Simulation summary

2H-AlN, B on the Al site neighboring Be on the Al site, charge 0, spin 1/2, about C1 symmetry, nucleus: N with 4 Al at 1.87 to 1.90 Å, 2.93 Å from the atom with the most spin; DD-PBE0 on HSE06 geometries; isotropic ¹⁴N hyperfine coupling a 1.88 MHz; axial ¹⁴N hyperfine coupling b (A∥ = a + 2b) 1.44 MHz; quadrupole coupling eQVzz/h of ¹⁴N -0.10 MHz; net spin on the atom (in its Voronoi cell) 0.023 electrons